According to RPBE//r²SCAN+rVV10, the etch step (*N)2(*NH)SiF + HF(g) + HF(g) → (*N)(*NH)SiF2 + *NH + HF(g) (HF breaking the Si-N back bond (to *N), with a second HF as the proton's relay) on a-Si3N4 surface at coverages of 4.3 nm⁻² for NH2 and 4.3 nm⁻² for NH (site: Si, initial bonds: F 1.61 Å, N 1.70 Å, N 1.78 Å, N 1.82 Å, bond broken: 1.78 Å, cell area: 1.16 nm²) (remark: r2SCAN+rVV10 missed its lab check on barriers; a higher saddle may lie on the way; its edge-sharing tetrahedra may be unusually reactive; one patch of a glass that a learned potential made; one site of one small amorphous model; the surface is metastable, as it has a lower form) has a transition-state energy (relative to the separated reactants) of 0.59 eV and a reverse barrier (from the adsorbed products) of 1.59 eV.
At the RPBE//r²SCAN+rVV10 level, the etch step (*O)3SiF + Cl(g) → (*O)2SiClF + *O• (Cl• breaking the Si-O back bond, from the Si side) on a-SiO2 surface, F surface density 4.1 nm⁻² (initial first coordination shell of one Si: F at 1.56 Å and O at 1.61, 1.62, 1.63 Å, in-plane cell area 1.45 nm²) (remark: r2SCAN+rVV10 missed its lab check on barriers; one patch of a glass that a learned potential made; one site of one small amorphous model; semilocal DFT tends to lower or remove radicals' barriers; the surface is metastable, as it has a lower form; without the halogen atom's spin-orbit coupling) shows a transition-state energy (relative to the separated reactants) of 1.01 eV.
According to PBE0-D3(BJ) on r²SCAN+rVV10 geometries, the reaction Ge-Se + HCl → Ge-Cl + H-Se of one molecule with one Ge-Se bond in GeSe in the amorphous state (mean of representative bonds, n = 3) (remark: barely checked against measurements; a learned potential made the glass; probably about 0.2 eV too low, to judge by coupled cluster on molecules; many such bonds gave no path; at some sites the attacked bond doesn't fully break; at some sites a higher saddle may lie on the way) has a transition-state energy (relative to the free gas and the empty glass) of 1.06 eV and an activation barrier (from the molecule's lowest state beside the bond) of 1.00 eV.
According to PBE0-D3(BJ) on r²SCAN+rVV10 geometries, the reaction Ge-S + NH3 → Ge-NH2 + H-S of one molecule with one Ge-S bond in GeS2 in the amorphous state (representative scissile bond of 2.23 Å, attacked Ge center 4-fold coordinated by S, departing S 2-fold by Ge with a bond angle of 109°) (remark: barely checked against measurements; a learned potential made the glass; probably about 0.2 eV too low, to judge by coupled cluster on molecules; a higher saddle may lie on the way) has a transition-state energy (relative to the free gas and the empty glass) of 0.97 eV and an activation barrier (from the molecule's lowest state beside the bond) of 0.86 eV.
At the r²SCAN+rVV10 level, the reaction Ta-O + CH3OH → Ta-OCH3 + H-O of one molecule with one Ta-O bond in Ta2O5 in the amorphous state (lowest among the bonds of this kind examined) (remark: barely checked against measurements; a learned potential made the glass; probably about 0.2 eV too low, to judge by coupled cluster on molecules; the search is unsure in glasses with a metal; the attacked bond doesn't fully break) shows a transition-state energy (relative to the free gas and the empty glass) of 0.03 eV.
According to r²SCAN+rVV10, the reaction Si-O + HBr → Si-Br + H-O of one molecule with one Si-O bond in silicon oxycarbide (amorphous, 9 at% C, 0 at% H, model formula Si42C10O64) (representative scissile bond of 1.67 Å, attacked Si center bearing 3 O and 1 C, departing O 2-fold coordinated by Si with a bond angle of 131°) (remark: barely checked against measurements; the glass is a bond-switching model; probably about 0.2 eV too low, to judge by coupled cluster on molecules) has a transition-state energy (relative to the free gas and the empty glass) of 2.00 eV and an activation barrier (from the molecule's lowest state beside the bond) of 2.53 eV.
According to r²SCAN on r²SCAN+rVV10 geometries, the reaction Si-CH3 + H2S → Si-SH + CH4 of one molecule with one Si-CH3 bond in porous organosilica glass (SiCOH) with Me/Si = 2/3 (simulation cell: Si27C18O45H54) (lowest among the bonds of this kind examined) (remark: barely checked against measurements; the glass is a bond-switching model; probably about 0.2 eV too low, to judge by coupled cluster on molecules) has a transition-state energy (relative to the free gas and the empty glass) of 2.30 eV.
At the r²SCAN+rVV10 level, the reaction B-C + HBr → B-Br + H-C of one molecule with one B-C bond in amorphous SiBCN (hydrogen content 8 at.%, cell composition Si28B24N54C8H10) (lowest among the bonds of this kind examined) (remark: barely checked against measurements; the glass is a bond-switching model; this glass's gap and easiest reactions may be those of defects; probably about 0.2 eV too low, to judge by coupled cluster on molecules; the molecule may have easier ways to react) shows a transition-state energy (relative to the free gas and the empty glass) of 1.38 eV.